Within HISS, Mo₂W (P4/nmm) (remark: doubtful) is found to have a density of states within about 0.2 eV of the Fermi energy of 0.409 states/eV per atom.
Mo₃Ti (P4/mmm) was studied in r²SCAN, where its density of states within about 0.2 eV of the Fermi energy equals 0.792 states/eV per atom, its average vF equals 5.506 10⁵ m/s, its VRH shear modulus G equals 73.85 GPa, its E_Hill equals 200.2 GPa, its elastic modulus C11 equals 318.6 GPa and its elastic modulus C12 equals 220.5 GPa.
B₂BaRh₃ (P6/mmm) was studied in LDA, where its density of states within about 0.2 eV of the Fermi energy equals 0.320 states/eV per atom.
Within r2SCAN+D3(BJ), In₃P₂ (R3̄m) is found to have a density of states within about 0.2 eV of the Fermi energy of 0.213 states/eV per atom.
PdPtSi2 (Pmn21) (on the lattice of CoPtSi2) was studied in PBEsol, where its density of states within about 0.2 eV of the Fermi energy equals 0.246 states/eV per atom.
Within PBEsol, Al₅Cu₄Rh (P4/m) is found to have a density of states within about 0.2 eV of the Fermi energy of 0.228 states/eV per atom, a VRH shear modulus G of 64.86 GPa, an E_Hill of 169.7 GPa, an elastic modulus C11 of 239.9 GPa, an elastic modulus C12 of 82.33 GPa and an elastic modulus C13 of 122.7 GPa.
CoF₆Ru (R3̄) (at p = 3 GPa) was studied in r2SCAN+rVV10 (remark: doubtful: the run may have ended in a false, metastable or unconverged electronic or spin state), where its density of states within about 0.2 eV of the Fermi energy equals 0.544 states/eV per atom and its spin polarization around the Fermi energy equals -100 %.
Within LDA, NiAs-type ScTe (P6₃/mmc) (+1% equibiaxial strain in (112̄0)) is found to have a density of states within about 0.2 eV of the Fermi energy of 0.800 states/eV per atom, an average vF of 3.153 10⁵ m/s, an elastic strain energy of 2.113 meV per atom and an average in-plane normal stress (+ tensile, − compressive) of 1.334 GPa.
FeSi₂ (P4/mmm) was studied in MS2, where its density of states within about 0.2 eV of the Fermi energy equals 0.384 states/eV per atom and its average vF equals 2.685 10⁵ m/s.
Within optB86b-vdW, C₄HfNbTi₂ (P2/m) is found to have a density of states within about 0.2 eV of the Fermi energy of 0.255 states/eV per atom.
Within SCAN, TaNb3Mo3Al (R3) is found to have a density of states within about 0.2 eV of the Fermi energy of 0.614 states/eV per atom.
Within LDA, C₃SiSn (R3̄m) (in the GeSiC₃ lattice) is found to have a density of states within about 0.2 eV of the Fermi energy of 0.110 states/eV per atom.
NiCo2Si2 (P3m1) was studied in HSE03, where its density of states within about 0.2 eV of the Fermi energy equals 0.306 states/eV per atom, its VRH shear modulus G equals 89.26 GPa, its E_Hill equals 235.4 GPa, its elastic modulus C11 equals 361.3 GPa, its elastic modulus C12 equals 204.5 GPa and its elastic modulus C13 equals 91.65 GPa.
RbF2 (I4/mmm) (+2% uniaxial strain along [100]) was studied in MS-PBEl, where its density of states within about 0.2 eV of the Fermi energy equals 1.681 states/eV per atom and its average vF equals 0.650 10⁵ m/s.
TaW₇ (P4/mmm) was studied in HSE06 (remark: doubtful), where its density of states within about 0.2 eV of the Fermi energy equals 0.279 states/eV per atom.
Within PBEsol+SOC, AgAlCoNi (Pmm2) is found to have a density of states within about 0.2 eV of the Fermi energy of 1.048 states/eV per atom, a maximum atom-resolved spin moment of 0.997 μ_B and a highest atom-resolved orbital moment mL in absolute value of 0.069 μ_B.
Within LDA, A15 V3Ir (Pm-3n) (+3.6% biaxial strain in the (111) plane, other dimensions held) is found to have a density of states within about 0.2 eV of the Fermi energy of 0.739 states/eV per atom.
Within AM05, Ag₃La₄Zn (P4/mmm) (at p = 8 GPa) is found to have a density of states within about 0.2 eV of the Fermi energy of 0.992 states/eV per atom.
Y4P3Sb (Cmmm) was studied in r2SCAN+SOC, where its density of states within about 0.2 eV of the Fermi energy equals 0.086 states/eV per atom.
Fe₆GeSn (P4/mmm) was studied in PBEsol, where its density of states within about 0.2 eV of the Fermi energy equals 0.835 states/eV per atom, its spin polarization around the Fermi energy equals -65.59 %, its VRH shear modulus G equals 66.13 GPa, its E_Hill equals 178.2 GPa, its elastic modulus C11 equals 244.9 GPa and its elastic modulus C12 equals 161.6 GPa.
La2AgAu (R-3m) was studied in AM05, where its density of states within about 0.2 eV of the Fermi energy equals 1.091 states/eV per atom and its average vF equals 3.061 10⁵ m/s.
BaCdCu (P6̄m2) was studied in vdW-DF2, where its density of states within about 0.2 eV of the Fermi energy equals 0.712 states/eV per atom and its average vF equals 5.034 10⁵ m/s.
Within HSE06, HfTaNbSi6 (P2) is found to have a density of states within about 0.2 eV of the Fermi energy of 0.179 states/eV per atom.
AuPd2Sn (I-4m2) (on the lattice of AuAg2Sn) was studied in PBEsol, where its density of states within about 0.2 eV of the Fermi energy equals 0.554 states/eV per atom, its average vF equals 6.794 10⁵ m/s, its Drude plasma energy ħω_p averaged over directions equals 6.348 eV, its ħω_p,ab equals 6.273 eV, its intraband plasma frequency ωp (E ∥ c) equals 6.496 eV and its ρ0λ averaged over transport directions equals 9.030 10⁻¹⁶ Ω m².